formula	space group	case	theory	result
IrAgCu2	P4/mmm	-	DFT (PBEsol)	near-Fermi-level density of states (DOS, window half-width ≈ 0.2 eV) 0.920 states/eV per atom; mean Fermi speed 3.455 10⁵ m/s; shear modulus (VRH average) 62.58 GPa; E_VRH 168.9 GPa; C11 285.8 GPa; C12 133.1 GPa
In4Al2PSb5	P3m1	-	GAM	V/N 33.8 Å3/atom
TlAu2Sb	Pm	-	rMS-RPBEl	E_f -0.04 eV per atom
Ti4Pt4In2BiSb	I-4	-	hybrid DFT (HSE06)	calculated min. direct gap 1.222 eV
Hf4CoAg	P4/mmm	-	WC	total magnetic moment per atom 0.09 μ_B/atom
MgAl2Se4	I-42m	(001) in-plane biaxial strain of -1.5%	r²SCAN+D3(BJ)	lowest zone-centre optic mode frequency (negative when imaginary) 91.31 cm^-1; one-third of the trace of the high-frequency dielectric tensor 5.037; n_avg (long-wavelength limit, mean over directions) 2.244; signed birefringence (n_ε − n_ω) -0.069
Pd2SiGeS8	P-1	-	SCAN+rVV10	V/N 18.9 Å3/atom
B19 MoIr	Pmma	-2% biaxial strain in the (001) plane	DFT (PBEsol)	lowest zone-centre optic mode frequency (negative when imaginary) 119.8 cm^-1
Nb3CrC4	Pm-3m	-	PET-OMat-S (machine-learned potential)	V/N 11.0 Å3/atom
Na2SiSeO6	R3	-	DFT (PBEsol)	V/N 10.7 Å3/atom
NaAgAl2S4	I-4	-	DFT (LDA)	calculated min. direct gap 2.391 eV
ScAl4Sb5	I-4	-	B1WC	V/N 30.1 Å3/atom